rev-vdW-DF2 run on Cl on N's site beside Cl on N's site in free-standing monolayer h-BN (remark: not checked against measurements) finished: binding energy (positive if they attract) (between neutral defects) = 1.47 eV
rev-vdW-DF2 run on complex of Ni_W and a nearby H adatom in unsupported monolayer 2H-WS2 (remark: not checked against measurements) finished: binding energy (positive if they attract) (between neutral defects) = 2.22 eV